| formula | space group | case | method | remark | result |
|---|---|---|---|---|---|
| O5PRh | C2/c | neutral vacancy on the O sublattice (site 2 of 3), 28-site supercell | HSE06 hybrid DFT | - | density of states within about 0.4 eV of the Fermi level 0.008 states/eV per atom; net spin moment of the cell 0.000 μB; largest spin moment on one atom 0.806 μB |
| Ti3RhCo5Ir3 | P2/m | - | mBEEF | - | density of states within about 0.4 eV of the Fermi level 0.900 states/eV per atom |
| Co3Fe2NiPt2 | C2 | Li incorporated on the Ni sublattice, 1/4 substitution | HSE06 hybrid DFT | doubtful: it includes the strain energy of another functional's geometry | substitution energy -0.20 eV |
| Fe5Ir | P4/mmm | (110) surface, 7.9 Å film | HISS | doubtful: it includes the strain energy of another functional's geometry | surface energy 2.21 J/m2 |
| ordered Mg0.5Hg0.5Se0.25Te0.75 | Pm | - | HSE06 hybrid DFT | - | hole mass (harmonic mean over directions) 0.341 m_e |
| BCuSc | Cmcm | neutral vacancy on the Sc sublattice, 30-atom host supercell, chemical potentials taken from the elemental phases | r2SCAN+rVV10 | doubtful: it includes the strain energy of another functional's geometry | defect formation energy 4.48 eV |
| ordered Sn0.4Ge0.6 | I4_1 | neutral native Ge interstitial, 30-site supercell | optPBE-vdW | - | density of states within about 0.4 eV of the Fermi level 0.185 states/eV per atom |
| Li3O4V | P2/c | - | DFT-LDA | doubtful: it includes the strain energy of another functional's geometry | energy of formation -2.69 eV/atom |
| Cu3InSe4(100) | I-42m | t_film = 8.4 Å | r2SCAN+D4 | - | work function 5.17 eV |
| CTaZr(110) | C2/m | t_film = 9.1 Å | GGA-PBEsol | - | density of states within about 0.2 eV of the Fermi level 0.741 states/eV per atom |
| Co2InPbSn2 | Cmmm | - | HSE06 hybrid DFT | - | density of states within about 0.4 eV of the Fermi level 0.392 states/eV per atom |
| LiMoS2 | P-1 | Se incorporated on the S sublattice (site 3 of 4), 1/24 substitution | DFT-LDA | doubtful: it includes the strain energy of another functional's geometry | substitution energy 0.72 eV |
| BaBiLi | P6_3/mmc | S incorporated on the Bi sublattice, 1/8 substitution | r2SCAN meta-GGA | - | lattice constant a 4.940 Å; lattice constant c 9.233 Å; change in volume per atom -3.268 % |
| AuHf | P4/nmm | - | DFT-LDA | doubtful: it includes the strain energy of another functional's geometry | energy of formation -0.59 eV/atom |
| ordered Cd0.8Zn0.2S0.6Se0.4 | Cm | - | HSE03 | - | calculated smallest direct gap 1.641 eV |
| Ag2In | Pnma | (100) surface, 11.9 Å film | r2SCAN+D4 | - | surface energy 1.02 J/m2 |
| As2FeZr6 | P31m | - | r2SCAN+rVV10 | - | density of states within about 0.4 eV of the Fermi level 0.860 states/eV per atom |
| Br3Cs(11-20) | R-3m | t_film = 12.8 Å | GGA-PBEsol | - | electron affinity 4.28 eV |
| Au3Sc | Pmmn | - | HSE06 hybrid DFT | - | calculated band gap 0.00 eV |
| SiGe | P-6m2 | (0001) surface, 6.4 Å film, hydrogen-capped | r2SCAN meta-GGA | - | distance between the film's outermost nuclei other than H 3.926 Å; shortest distance between two atoms other than H 2.363 Å |
| GeLi2Se4Zr | P2/m | P incorporated on the Se sublattice (next to 2 Ge, 3 Li and 1 Zr), 25% P doping | GGA-PBEsol | - | density of states within about 0.4 eV of the Fermi level 0.239 states/eV per atom |
| NO3Sr2Ta | Cmcm | - | SCAN | doubtful: it includes the strain energy of another functional's geometry | energy of formation -2.83 eV/atom |
| Ru2CoCuAl4 | P4mm | (110) surface, 6.3 Å film | HSE06 hybrid DFT | - | calculated band gap 0.00 eV |
| Al2Co3Ga | P4/mmm | Pb incorporated on the Ga sublattice, 1/4 substitution | GGA-PBEsol | - | density of states within about 0.4 eV of the Fermi level 0.584 states/eV per atom; spin polarisation near the Fermi level 11.36 %; net spin moment of the cell 1.823 μB; largest spin moment on one atom 0.250 μB |
| InSiTe3 | P-31m | Rh incorporated on the Si sublattice, 1/6 substitution | rVV10 | doubtful | net spin moment of the cell 0.338 μB; largest spin moment on one atom 0.106 μB |
| ordered Sn0.375Si0.625 | I-42m | Ge incorporated on the Sn sublattice (site 1 of 2), 1/15 substitution | r2SCAN meta-GGA | - | lattice constant a 5.843 Å; lattice constant c 11.66 Å; mean distance from the doped site to its 4 nearest neighbours 2.433 Å; change in volume per atom -1.210 % |
| HfRuSi(010) | Pnma | t_film = 4.0 Å | HSEsol | - | work function 4.45 eV |
| Hf3S10TaZr | P3m1 | neutral vacancy on the S sublattice (site 5 of 10), 45-site supercell | DFT-LDA | - | density of states within about 0.4 eV of the Fermi level 0.328 states/eV per atom |
| CoIr2Cu3Al3 | Fmm2 | - | r2SCAN meta-GGA | - | density 10.45 g/cm³; mean distance to the nearest neighbour 2.479 Å; lattice constant a 4.166 Å; lattice constant b 12.51 Å; lattice constant c 8.716 Å; mean distance from Co to its 8 nearest neighbours 2.518 Å |
| BeGeN2 | Pna21 | (100) surface, 10.3 Å film | GGA-PBEsol | - | electron affinity 4.17 eV |
| B4PbS12SnSr2 | P-1 | - | CAM-B3LYP | - | calculated band gap 3.86 eV |
| C11b Ge2Mo | - | Be incorporated on the Ge sublattice, 1/18 substitution | r2SCAN meta-GGA | - | substitution energy 0.37 eV |